Relaxed structures from a DFT study of Cr at the (11-23)[1-100] symmetric tilt grain boundary in hcp Ru

They can include metastable forms and reference structures, such as a clean host or a free molecule. Learned potentials proposed many of the starting structures, and made any amorphous part.

A periodic cell (CrRu155, net moment 0.9 μB), relaxed in r2SCAN with the first 21 atoms held:
156
Lattice="7.0255 -5.8839 0 7.0255 5.8839 0 0 0 26.038" pbc="T T T"
Ru 4.684 -3.165 0
Ru 9.367 -3.165 0
Ru 7.025 2.719 0
Ru 1.209 0.243 0.578
Ru 5.892 0.243 0.578
Ru 10.576 0.243 0.578
Ru 6.915 -2.147 1.208
Ru 4.573 3.737 1.208
Ru 9.257 3.737 1.208
Ru 6.079 -4.632 1.687
Ru 3.737 1.252 1.687
Ru 8.42 1.252 1.687
Ru 7.972 -4.632 24.351
Ru 5.631 1.252 24.351
Ru 10.314 1.252 24.351
Ru 7.135 -2.147 24.83
Ru 4.794 3.737 24.83
Ru 9.478 3.737 24.83
Ru 3.475 0.243 25.46
Ru 8.159 0.243 25.46
Ru 12.842 0.243 25.46
Ru 4.517 -1.293 2.035
Ru 9.2 -1.291 2.034
Ru 6.859 4.593 2.037
Ru 8.4 -3.758 2.56
Ru 6.058 2.127 2.559
Ru 10.741 2.126 2.559
Ru 2.166 -0.333 3.081
Ru 6.85 -0.332 3.08
Ru 11.534 -0.333 3.081
Ru 6.06 -2.787 3.596
Ru 3.718 3.097 3.596
Ru 8.402 3.098 3.597
Ru 6.858 -5.276 4.079
Ru 4.517 0.606 4.081
Ru 9.201 0.607 4.078
Ru 3.723 -1.878 4.544
Ru 8.407 -1.877 4.544
Ru 6.065 4.005 4.548
Ru 2.16 1.54 5.034
Ru 6.843 1.54 5.036
Ru 11.528 1.54 5.034
Ru 1.386 -0.929 5.53
Ru 6.066 -0.928 5.53
Ru 10.753 -0.929 5.53
Ru 6.853 -3.406 6.021
Ru 4.51 2.476 6.023
Ru 9.192 2.474 6.023
Ru 3.72 -0.004 6.508
Ru 8.404 0 6.509
Ru 13.087 0 6.513
Ru 4.511 -2.484 7.002
Ru 9.192 -2.482 7.001
Ru 6.85 3.402 7.002
Ru 1.383 0.922 7.49
Ru 6.067 0.917 7.496
Ru 10.749 0.919 7.49
Ru 11.525 -1.551 7.988
Ru 2.159 -1.547 7.987
Ru 6.836 -1.545 7.989
Ru 6.059 -4.015 8.484
Ru 3.719 1.871 8.48
Ru 8.407 1.867 8.477
Ru 4.52 -0.616 8.946
Ru 9.194 -0.617 8.946
Ru 6.858 5.269 8.942
Ru 3.723 -3.105 9.424
Ru 8.387 -3.097 9.429
Ru 6.053 2.782 9.424
Ru 2.16 0.326 9.931
Ru 6.842 0.316 9.932
Ru 11.53 0.327 9.932
Cr 6.051 -2.116 10.461
Ru 10.739 -2.135 10.464
Ru 8.395 3.749 10.461
Ru 6.848 -4.589 11.014
Ru 4.512 1.277 10.991
Ru 9.199 1.286 10.987
Ru 3.725 -1.257 11.329
Ru 8.393 -1.26 11.335
Ru 6.071 4.626 11.335
Ru 4.6 -3.735 11.8
Ru 9.249 -3.741 11.81
Ru 6.914 2.135 11.813
Ru 1.224 -0.26 12.419
Ru 5.903 -0.275 12.41
Ru 10.577 -0.256 12.423
Ru 7.02 -2.733 13.019
Ru 9.377 3.147 13.024
Ru 4.686 3.157 13.02
Ru 8.149 -0.256 13.607
Ru 3.476 -0.249 13.603
Ru 12.838 -0.242 13.594
Ru 4.793 -3.73 14.229
Ru 9.482 -3.739 14.225
Ru 7.133 2.149 14.224
Ru 5.638 -1.245 14.702
Ru 10.32 -1.249 14.7
Ru 7.979 4.632 14.697
Ru 7.194 -4.595 15.053
Ru 4.849 1.296 15.053
Ru 9.533 1.29 15.05
Ru 3.309 -2.126 15.578
Ru 7.995 -2.128 15.576
Ru 5.654 3.759 15.577
Ru 2.516 0.333 16.101
Ru 7.201 0.333 16.102
Ru 11.884 0.334 16.098
Ru 5.649 -3.095 16.61
Ru 10.332 -3.095 16.613
Ru 7.99 2.79 16.613
Ru 4.85 -0.606 17.097
Ru 9.533 -0.608 17.095
Ru 7.192 5.277 17.094
Ru 7.985 -4.01 17.561
Ru 5.644 1.876 17.56
Ru 10.326 1.874 17.559
Ru 2.522 -1.543 18.052
Ru 7.205 -1.542 18.052
Ru 11.888 -1.542 18.051
Ru 3.296 0.926 18.548
Ru 7.981 0.928 18.547
Ru 12.664 0.927 18.546
Ru 4.856 -2.479 19.036
Ru 9.539 -2.479 19.038
Ru 7.197 3.405 19.037
Ru 0.962 0.002 19.528
Ru 5.646 0.001 19.528
Ru 10.329 0.002 19.527
Ru 7.196 -3.404 20.018
Ru 4.855 2.48 20.018
Ru 9.538 2.48 20.018
Ru 3.297 -0.926 20.508
Ru 7.98 -0.926 20.508
Ru 12.664 -0.926 20.508
Ru 2.522 1.543 21.004
Ru 7.206 1.543 21.004
Ru 11.889 1.543 21.003
Ru 5.643 -1.873 21.496
Ru 10.327 -1.873 21.497
Ru 7.985 4.011 21.497
Ru 7.192 -5.275 21.959
Ru 4.85 0.609 21.959
Ru 9.534 0.609 21.959
Ru 7.99 -2.785 22.442
Ru 5.648 3.099 22.442
Ru 10.332 3.099 22.442
Ru 2.519 -0.331 22.957
Ru 7.202 -0.331 22.957
Ru 11.886 -0.331 22.957
Ru 5.651 -3.756 23.479
Ru 3.309 2.127 23.479
Ru 7.993 2.128 23.479
Ru 4.851 -1.292 24.007
Ru 9.534 -1.292 24.006
Ru 7.193 4.592 24.007

A periodic cell (CrRu155, net moment 2 μB), relaxed in r2SCAN with the first 21 atoms held:
156
Lattice="7.0255 -5.8839 0 7.0255 5.8839 0 0 0 26.038" pbc="T T T"
Ru 4.684 -3.165 0
Ru 9.367 -3.165 0
Ru 7.025 2.719 0
Ru 1.209 0.243 0.578
Ru 5.892 0.243 0.578
Ru 10.576 0.243 0.578
Ru 6.915 -2.147 1.208
Ru 4.573 3.737 1.208
Ru 9.257 3.737 1.208
Ru 6.079 -4.632 1.687
Ru 3.737 1.252 1.687
Ru 8.42 1.252 1.687
Ru 7.972 -4.632 24.351
Ru 5.631 1.252 24.351
Ru 10.314 1.252 24.351
Ru 7.135 -2.147 24.83
Ru 4.794 3.737 24.83
Ru 9.478 3.737 24.83
Ru 3.475 0.243 25.46
Ru 8.159 0.243 25.46
Ru 12.842 0.243 25.46
Ru 4.515 -1.291 2.033
Ru 9.199 -1.292 2.034
Ru 6.857 4.592 2.033
Ru 8.398 -3.757 2.559
Ru 6.057 2.127 2.559
Ru 10.74 2.126 2.56
Ru 2.163 -0.331 3.08
Ru 6.847 -0.332 3.081
Ru 11.531 -0.332 3.081
Ru 6.057 -2.786 3.595
Ru 3.715 3.098 3.596
Ru 8.399 3.098 3.596
Ru 6.854 -5.278 4.08
Ru 4.513 0.608 4.078
Ru 9.196 0.608 4.08
Ru 3.719 -1.875 4.541
Ru 8.403 -1.876 4.543
Ru 6.061 4.009 4.54
Ru 2.156 1.542 5.034
Ru 6.84 1.542 5.033
Ru 11.523 1.542 5.032
Ru 1.38 -0.926 5.529
Ru 6.063 -0.927 5.528
Ru 10.747 -0.929 5.531
Ru 6.846 -3.405 6.018
Ru 4.504 2.48 6.021
Ru 9.186 2.479 6.02
Ru 3.713 0.001 6.508
Ru 8.395 -0.003 6.512
Ru 13.081 -0.001 6.508
Ru 4.501 -2.481 6.998
Ru 9.186 -2.481 7.005
Ru 6.843 3.401 7.002
Ru 1.376 0.926 7.491
Ru 6.059 0.925 7.49
Ru 10.741 0.925 7.486
Ru 2.148 -1.542 7.985
Ru 6.835 -1.541 7.985
Ru 11.514 -1.544 7.985
Ru 6.051 -4.012 8.47
Ru 3.712 1.866 8.486
Ru 8.393 1.87 8.481
Ru 4.503 -0.609 8.939
Ru 9.183 -0.611 8.942
Ru 6.848 5.276 8.942
Ru 3.704 -3.096 9.416
Ru 8.386 -3.099 9.432
Ru 6.047 2.786 9.423
Ru 2.152 0.328 9.939
Ru 6.827 0.325 9.94
Ru 11.518 0.325 9.932
Ru 6.038 -2.13 10.468
Ru 10.719 -2.13 10.467
Ru 8.389 3.752 10.461
Ru 6.831 -4.613 10.957
Ru 4.501 1.296 10.983
Ru 9.192 1.291 10.99
Ru 3.719 -1.253 11.334
Ru 8.376 -1.246 11.346
Ru 6.054 4.632 11.335
Ru 4.542 -3.748 11.811
Ru 9.238 -3.736 11.835
Ru 6.908 2.151 11.811
Ru 10.576 -0.26 12.429
Ru 1.199 -0.245 12.432
Ru 5.895 -0.25 12.41
Cr 7.023 -2.794 13.02
Ru 4.693 3.156 13.026
Ru 9.351 3.156 13.013
Ru 3.471 -0.261 13.61
Ru 8.149 -0.25 13.629
Ru 12.847 -0.245 13.606
Ru 4.808 -3.735 14.204
Ru 9.504 -3.749 14.228
Ru 7.137 2.152 14.228
Ru 10.325 -1.252 14.705
Ru 5.67 -1.244 14.693
Ru 7.991 4.633 14.704
Ru 4.853 1.292 15.05
Ru 7.214 -4.613 15.083
Ru 9.544 1.296 15.055
Ru 3.328 -2.128 15.573
Ru 8.008 -2.128 15.572
Ru 5.657 3.754 15.579
Ru 2.527 0.327 16.107
Ru 7.219 0.327 16.1
Ru 11.894 0.33 16.099
Ru 5.66 -3.097 16.606
Ru 10.342 -3.094 16.622
Ru 7.999 2.788 16.615
Ru 4.863 -0.609 17.097
Ru 9.543 -0.607 17.1
Ru 7.199 5.278 17.097
Ru 7.996 -4.01 17.569
Ru 5.654 1.873 17.558
Ru 10.335 1.868 17.553
Ru 2.532 -1.543 18.054
Ru 7.212 -1.541 18.055
Ru 11.898 -1.541 18.055
Ru 7.988 0.926 18.548
Ru 12.671 0.928 18.547
Ru 3.306 0.926 18.552
Ru 4.862 -2.48 19.034
Ru 9.547 -2.48 19.041
Ru 7.205 3.401 19.037
Ru 0.968 0.001 19.531
Ru 5.653 -0.001 19.526
Ru 10.336 0.002 19.53
Ru 7.202 -3.405 20.02
Ru 4.862 2.479 20.018
Ru 9.544 2.48 20.018
Ru 3.302 -0.929 20.508
Ru 7.986 -0.927 20.51
Ru 12.67 -0.926 20.509
Ru 2.527 1.543 21.006
Ru 7.21 1.543 21.006
Ru 11.894 1.543 21.004
Ru 5.648 -1.874 21.496
Ru 10.332 -1.872 21.498
Ru 7.99 4.011 21.499
Ru 7.196 -5.277 21.958
Ru 4.854 0.608 21.959
Ru 9.537 0.609 21.96
Ru 7.994 -2.784 22.443
Ru 5.652 3.099 22.443
Ru 10.336 3.099 22.443
Ru 2.521 -0.332 22.958
Ru 7.205 -0.331 22.957
Ru 11.889 -0.331 22.958
Ru 5.653 -3.757 23.479
Ru 3.312 2.126 23.479
Ru 7.995 2.127 23.48
Ru 4.852 -1.292 24.007
Ru 9.536 -1.292 24.008
Ru 7.194 4.592 24.008

A slab (CrRu155, net moment 1.3 μB), relaxed in r2SCAN with the first 21 atoms held:
156
Lattice="7.0255 -5.8839 0 7.0255 5.8839 0 0 0 37.92" pbc="T T F"
Ru 7.97 -4.627 17.519
Ru 5.629 1.257 17.519
Ru 10.313 1.257 17.519
Ru 7.13 -2.144 17.993
Ru 4.789 3.74 17.993
Ru 9.473 3.74 17.993
Ru 3.472 0.247 18.628
Ru 8.156 0.247 18.628
Ru 12.84 0.247 18.628
Ru 4.683 -3.158 19.201
Ru 9.366 -3.158 19.201
Ru 7.024 2.726 19.201
Ru 1.205 0.25 19.782
Ru 5.889 0.25 19.782
Ru 10.573 0.25 19.782
Ru 6.915 -2.14 20.409
Ru 4.573 3.744 20.409
Ru 9.257 3.744 20.409
Ru 6.074 -4.626 20.891
Ru 3.732 1.258 20.891
Ru 8.415 1.258 20.891
Ru 7.197 -2.756 6.491
Ru 4.855 3.127 6.491
Ru 9.539 3.127 6.491
Ru 3.278 -0.302 6.942
Ru 7.962 -0.302 6.942
Ru 12.645 -0.302 6.942
Ru 4.871 -3.678 7.36
Ru 9.554 -3.678 7.36
Ru 7.213 2.206 7.36
Ru 5.604 -1.213 7.78
Ru 10.288 -1.213 7.78
Ru 7.946 4.671 7.78
Ru 7.22 -4.616 8.256
Ru 4.878 1.268 8.256
Ru 9.561 1.268 8.256
Ru 3.307 -2.156 8.791
Ru 7.99 -2.156 8.791
Ru 5.649 3.728 8.791
Ru 2.5 0.327 9.254
Ru 7.184 0.327 9.254
Ru 11.867 0.327 9.254
Ru 5.635 -3.075 9.742
Ru 10.319 -3.075 9.742
Ru 7.977 2.809 9.742
Ru 4.867 -0.603 10.242
Ru 9.55 -0.603 10.242
Ru 7.209 5.281 10.242
Ru 7.973 -4.014 10.745
Ru 5.631 1.87 10.745
Ru 10.315 1.87 10.745
Ru 2.511 -1.544 11.229
Ru 7.195 -1.544 11.229
Ru 11.878 -1.544 11.229
Ru 3.299 0.928 11.701
Ru 7.982 0.928 11.701
Ru 12.666 0.928 11.701
Ru 4.856 -2.475 12.199
Ru 9.539 -2.475 12.199
Ru 7.197 3.408 12.199
Ru 0.956 0.013 12.697
Ru 5.64 0.013 12.697
Ru 10.323 0.013 12.697
Ru 7.192 -3.4 13.188
Ru 4.85 2.484 13.188
Ru 9.534 2.484 13.188
Ru 3.294 -0.925 13.672
Ru 7.978 -0.925 13.672
Ru 12.661 -0.925 13.672
Ru 2.52 1.545 14.162
Ru 7.204 1.545 14.162
Ru 11.887 1.545 14.162
Ru 5.639 -1.873 14.659
Ru 10.322 -1.873 14.659
Ru 7.981 4.011 14.659
Ru 7.189 -5.273 15.127
Ru 4.847 0.611 15.127
Ru 9.531 0.611 15.127
Ru 7.988 -2.779 15.607
Ru 5.646 3.105 15.607
Ru 10.33 3.105 15.607
Ru 2.513 -0.327 16.122
Ru 7.196 -0.327 16.122
Ru 11.88 -0.327 16.122
Ru 5.647 -3.752 16.641
Ru 3.306 2.131 16.641
Ru 7.989 2.131 16.642
Ru 4.848 -1.286 17.17
Ru 9.532 -1.286 17.17
Ru 7.19 4.598 17.17
Ru 4.514 -1.284 21.235
Ru 9.198 -1.284 21.235
Ru 6.856 4.6 21.236
Ru 8.397 -3.75 21.763
Ru 6.054 2.133 21.764
Ru 10.738 2.134 21.764
Ru 2.165 -0.324 22.285
Ru 6.848 -0.324 22.285
Ru 11.533 -0.325 22.284
Ru 6.059 -2.777 22.796
Ru 3.718 3.104 22.799
Ru 8.402 3.107 22.797
Ru 6.857 -5.274 23.285
Ru 4.515 0.609 23.284
Ru 9.198 0.61 23.287
Ru 3.723 -1.87 23.748
Ru 8.407 -1.868 23.748
Ru 6.066 4.015 23.748
Ru 6.844 1.55 24.236
Ru 11.527 1.55 24.237
Ru 2.163 1.551 24.237
Ru 1.384 -0.917 24.734
Ru 6.068 -0.921 24.732
Ru 10.751 -0.919 24.733
Ru 6.852 -3.392 25.216
Ru 4.509 2.491 25.215
Ru 9.194 2.491 25.219
Ru 3.722 0.007 25.718
Ru 8.407 0.006 25.719
Ru 13.092 0.006 25.717
Ru 4.509 -2.477 26.21
Ru 9.195 -2.48 26.215
Ru 6.851 3.406 26.212
Ru 1.383 0.939 26.695
Ru 6.063 0.93 26.688
Ru 10.747 0.929 26.686
Ru 2.162 -1.528 27.186
Ru 6.838 -1.534 27.176
Ru 11.526 -1.536 27.176
Ru 6.082 -4.008 27.672
Ru 3.728 1.873 27.68
Ru 8.416 1.879 27.673
Ru 4.5 -0.601 28.17
Ru 9.189 -0.598 28.174
Ru 6.851 5.287 28.178
Ru 3.712 -3.073 28.649
Ru 8.401 -3.078 28.65
Ru 6.056 2.804 28.661
Cr 2.175 0.334 29.106
Ru 6.863 0.319 29.12
Ru 11.549 0.332 29.119
Ru 6.096 -2.145 29.666
Ru 10.774 -2.128 29.658
Ru 8.429 3.754 29.673
Ru 6.829 -4.632 30.13
Ru 4.451 1.265 30.14
Ru 9.159 1.268 30.134
Ru 3.702 -1.198 30.544
Ru 6.079 4.683 30.549
Ru 8.422 -1.197 30.555
Ru 9.192 -3.745 30.941
Ru 4.489 -3.706 30.962
Ru 6.828 2.163 30.97
Ru 6.047 -0.278 31.418
Ru 10.759 -0.265 31.422
Ru 1.454 -0.244 31.371

A slab (CrRu155, net moment 3.3 μB), relaxed in r2SCAN with the first 21 atoms held:
156
Lattice="7.0255 -5.8839 0 7.0255 5.8839 0 0 0 37.92" pbc="T T F"
Ru 7.97 -4.627 17.519
Ru 5.629 1.257 17.519
Ru 10.313 1.257 17.519
Ru 7.13 -2.144 17.993
Ru 4.789 3.74 17.993
Ru 9.473 3.74 17.993
Ru 3.472 0.247 18.628
Ru 8.156 0.247 18.628
Ru 12.84 0.247 18.628
Ru 4.683 -3.158 19.201
Ru 9.366 -3.158 19.201
Ru 7.024 2.726 19.201
Ru 1.205 0.25 19.782
Ru 5.889 0.25 19.782
Ru 10.573 0.25 19.782
Ru 6.915 -2.14 20.409
Ru 4.573 3.744 20.409
Ru 9.257 3.744 20.409
Ru 6.074 -4.626 20.891
Ru 3.732 1.258 20.891
Ru 8.415 1.258 20.891
Cr 7.149 -2.799 6.387
Ru 4.868 3.136 6.484
Ru 9.539 3.135 6.499
Ru 3.283 -0.317 6.936
Ru 7.977 -0.285 6.926
Ru 12.636 -0.289 6.958
Ru 4.834 -3.711 7.361
Ru 9.593 -3.689 7.384
Ru 7.211 2.206 7.363
Ru 5.603 -1.196 7.802
Ru 10.291 -1.215 7.788
Ru 7.945 4.669 7.774
Ru 7.231 -4.63 8.251
Ru 4.867 1.28 8.257
Ru 9.559 1.273 8.27
Ru 3.309 -2.151 8.801
Ru 7.979 -2.143 8.773
Ru 5.651 3.724 8.791
Ru 7.19 0.323 9.24
Ru 2.503 0.326 9.251
Ru 11.863 0.322 9.269
Ru 5.641 -3.078 9.723
Ru 10.32 -3.073 9.746
Ru 7.976 2.812 9.746
Ru 9.545 -0.602 10.248
Ru 7.208 5.286 10.237
Ru 4.867 -0.602 10.255
Ru 7.971 -4.008 10.733
Ru 5.633 1.871 10.745
Ru 10.312 1.864 10.745
Ru 2.513 -1.544 11.233
Ru 7.19 -1.541 11.227
Ru 11.878 -1.544 11.234
Ru 3.296 0.929 11.706
Ru 7.979 0.93 11.701
Ru 12.668 0.926 11.705
Ru 4.857 -2.479 12.193
Ru 9.538 -2.477 12.198
Ru 7.197 3.406 12.193
Ru 0.955 0.015 12.696
Ru 5.641 0.007 12.693
Ru 10.324 0.012 12.701
Ru 7.193 -3.397 13.185
Ru 4.851 2.484 13.19
Ru 9.533 2.485 13.187
Ru 3.294 -0.926 13.672
Ru 7.978 -0.924 13.672
Ru 12.661 -0.922 13.673
Ru 2.521 1.546 14.163
Ru 7.203 1.546 14.164
Ru 11.886 1.546 14.163
Ru 5.639 -1.875 14.658
Ru 10.322 -1.872 14.66
Ru 7.98 4.014 14.66
Ru 7.19 -5.273 15.125
Ru 4.848 0.611 15.126
Ru 9.53 0.611 15.128
Ru 7.988 -2.778 15.606
Ru 5.646 3.104 15.607
Ru 10.329 3.105 15.606
Ru 2.513 -0.326 16.123
Ru 7.196 -0.326 16.122
Ru 11.88 -0.327 16.123
Ru 5.648 -3.753 16.641
Ru 3.306 2.131 16.641
Ru 7.989 2.132 16.642
Ru 4.848 -1.286 17.17
Ru 9.532 -1.286 17.171
Ru 7.19 4.598 17.172
Ru 4.514 -1.284 21.235
Ru 9.197 -1.284 21.236
Ru 6.855 4.6 21.235
Ru 8.397 -3.751 21.764
Ru 6.054 2.133 21.764
Ru 10.738 2.133 21.764
Ru 2.165 -0.325 22.285
Ru 6.849 -0.325 22.285
Ru 11.533 -0.325 22.285
Ru 6.061 -2.779 22.797
Ru 3.718 3.105 22.797
Ru 8.402 3.105 22.797
Ru 6.857 -5.274 23.284
Ru 4.515 0.61 23.284
Ru 9.199 0.61 23.284
Ru 3.724 -1.869 23.748
Ru 8.408 -1.869 23.748
Ru 6.066 4.015 23.748
Ru 2.16 1.55 24.238
Ru 6.844 1.55 24.238
Ru 11.527 1.55 24.238
Ru 1.384 -0.917 24.731
Ru 6.068 -0.917 24.731
Ru 10.752 -0.917 24.731
Ru 6.853 -3.392 25.218
Ru 4.511 2.492 25.218
Ru 9.194 2.492 25.218
Ru 3.724 0.007 25.718
Ru 8.407 0.007 25.717
Ru 13.091 0.007 25.717
Ru 4.51 -2.476 26.213
Ru 9.194 -2.476 26.213
Ru 6.852 3.407 26.213
Ru 1.381 0.932 26.687
Ru 6.065 0.932 26.687
Ru 10.748 0.932 26.687
Ru 2.16 -1.534 27.176
Ru 6.843 -1.534 27.176
Ru 11.527 -1.534 27.176
Ru 6.079 -4.006 27.674
Ru 3.737 1.878 27.674
Ru 8.421 1.878 27.674
Ru 4.506 -0.596 28.173
Ru 9.189 -0.596 28.173
Ru 6.848 5.287 28.173
Ru 3.713 -3.075 28.661
Ru 8.397 -3.075 28.661
Ru 6.055 2.809 28.661
Ru 2.178 0.325 29.123
Ru 6.861 0.325 29.123
Ru 11.545 0.325 29.123
Ru 6.091 -2.137 29.664
Ru 10.775 -2.137 29.664
Ru 8.433 3.747 29.664
Ru 6.817 -4.616 30.136
Ru 4.475 1.268 30.136
Ru 9.158 1.268 30.136
Ru 3.74 -1.195 30.556
Ru 8.424 -1.195 30.556
Ru 6.082 4.689 30.556
Ru 4.489 -3.706 30.973
Ru 9.173 -3.705 30.973
Ru 6.831 2.178 30.973
Ru 1.385 -0.274 31.426
Ru 6.068 -0.274 31.426
Ru 10.752 -0.274 31.426

A slab (CrRu155, net moment 1.8 μB), relaxed in r2SCAN with the first 21 atoms held:
156
Lattice="7.0255 -5.8839 0 7.0255 5.8839 0 0 0 37.92" pbc="T T F"
Ru 7.97 -4.627 17.519
Ru 5.629 1.257 17.519
Ru 10.313 1.257 17.519
Ru 7.13 -2.144 17.993
Ru 4.789 3.74 17.993
Ru 9.473 3.74 17.993
Ru 3.472 0.247 18.628
Ru 8.156 0.247 18.628
Ru 12.84 0.247 18.628
Ru 4.683 -3.158 19.201
Ru 9.366 -3.158 19.201
Ru 7.024 2.726 19.201
Ru 1.205 0.25 19.782
Ru 5.889 0.25 19.782
Ru 10.573 0.25 19.782
Ru 6.915 -2.14 20.409
Ru 4.573 3.744 20.409
Ru 9.257 3.744 20.409
Ru 6.074 -4.626 20.891
Ru 3.732 1.258 20.891
Ru 8.415 1.258 20.891
Ru 7.197 -2.756 6.491
Ru 4.855 3.127 6.491
Ru 9.539 3.127 6.491
Ru 3.278 -0.302 6.942
Ru 7.962 -0.302 6.942
Ru 12.645 -0.302 6.943
Ru 4.871 -3.678 7.36
Ru 9.554 -3.677 7.36
Ru 7.213 2.206 7.36
Ru 5.604 -1.213 7.78
Ru 10.288 -1.213 7.78
Ru 7.946 4.671 7.78
Ru 7.22 -4.616 8.256
Ru 4.878 1.268 8.256
Ru 9.561 1.268 8.256
Ru 3.307 -2.156 8.791
Ru 7.99 -2.156 8.791
Ru 5.649 3.728 8.791
Ru 2.5 0.327 9.254
Ru 7.184 0.327 9.254
Ru 11.867 0.327 9.254
Ru 5.635 -3.075 9.742
Ru 10.319 -3.075 9.743
Ru 7.977 2.809 9.742
Ru 4.867 -0.603 10.242
Ru 9.55 -0.603 10.242
Ru 7.208 5.281 10.242
Ru 7.973 -4.014 10.745
Ru 5.631 1.87 10.745
Ru 10.315 1.87 10.745
Ru 2.511 -1.544 11.229
Ru 7.194 -1.544 11.229
Ru 11.878 -1.544 11.229
Ru 3.299 0.928 11.701
Ru 7.982 0.928 11.701
Ru 12.666 0.928 11.701
Ru 4.856 -2.475 12.199
Ru 9.539 -2.475 12.199
Ru 7.197 3.408 12.199
Ru 0.956 0.013 12.697
Ru 5.64 0.013 12.697
Ru 10.324 0.012 12.697
Ru 7.192 -3.4 13.188
Ru 4.851 2.484 13.188
Ru 9.534 2.484 13.188
Ru 3.294 -0.925 13.671
Ru 7.978 -0.926 13.672
Ru 12.661 -0.925 13.671
Ru 2.52 1.545 14.162
Ru 7.204 1.545 14.162
Ru 11.887 1.545 14.162
Ru 5.639 -1.873 14.659
Ru 10.322 -1.873 14.659
Ru 7.981 4.011 14.659
Ru 7.189 -5.273 15.127
Ru 4.847 0.611 15.127
Ru 9.531 0.611 15.127
Ru 7.988 -2.779 15.607
Ru 5.646 3.105 15.607
Ru 10.33 3.105 15.607
Ru 2.513 -0.327 16.122
Ru 7.196 -0.327 16.122
Ru 11.88 -0.327 16.122
Ru 5.647 -3.752 16.642
Ru 3.305 2.131 16.642
Ru 7.989 2.131 16.642
Ru 4.848 -1.285 17.17
Ru 9.532 -1.286 17.171
Ru 7.19 4.598 17.171
Ru 4.515 -1.284 21.235
Ru 9.197 -1.283 21.234
Ru 6.855 4.601 21.236
Ru 8.397 -3.75 21.764
Ru 6.054 2.134 21.764
Ru 10.739 2.134 21.765
Ru 2.165 -0.324 22.284
Ru 6.849 -0.325 22.286
Ru 11.534 -0.324 22.283
Ru 6.061 -2.779 22.798
Ru 3.718 3.106 22.798
Ru 8.403 3.103 22.802
Ru 6.858 -5.275 23.283
Ru 4.514 0.61 23.282
Ru 9.199 0.611 23.285
Ru 3.725 -1.869 23.747
Ru 8.406 -1.868 23.747
Ru 6.066 4.014 23.747
Ru 6.846 1.549 24.239
Ru 11.528 1.546 24.24
Ru 2.161 1.551 24.239
Ru 1.386 -0.916 24.733
Ru 6.07 -0.918 24.727
Ru 10.752 -0.919 24.729
Ru 6.854 -3.394 25.222
Ru 4.509 2.491 25.217
Ru 9.195 2.49 25.22
Ru 3.724 0.007 25.716
Ru 8.408 0.001 25.725
Ru 13.092 0.005 25.717
Ru 4.512 -2.476 26.21
Ru 9.192 -2.471 26.222
Ru 6.854 3.405 26.212
Ru 1.376 0.937 26.691
Ru 6.066 0.934 26.684
Ru 10.752 0.933 26.686
Ru 2.161 -1.533 27.178
Ru 6.854 -1.539 27.18
Ru 11.525 -1.538 27.176
Ru 6.083 -4.009 27.668
Ru 3.736 1.881 27.674
Ru 8.42 1.877 27.674
Ru 4.506 -0.598 28.167
Ru 9.184 -0.606 28.171
Ru 6.849 5.289 28.171
Ru 3.717 -3.077 28.658
Cr 8.402 -3.072 28.669
Ru 6.057 2.812 28.657
Ru 2.184 0.331 29.116
Ru 6.864 0.322 29.117
Ru 11.547 0.325 29.122
Ru 6.092 -2.138 29.655
Ru 10.775 -2.146 29.656
Ru 8.438 3.745 29.675
Ru 6.828 -4.618 30.119
Ru 4.479 1.261 30.128
Ru 9.165 1.269 30.132
Ru 3.749 -1.201 30.545
Ru 8.412 -1.206 30.551
Ru 6.081 4.689 30.557
Ru 9.138 -3.668 30.925
Ru 4.496 -3.707 30.972
Ru 6.829 2.178 30.966
Ru 6.074 -0.27 31.423
Ru 10.758 -0.275 31.423
Ru 1.394 -0.25 31.415
